DFT results

According to PBE, ordered Zr1.5Ti0.5N [Amm2] has a volume per atom of 15.3 Å3/atom.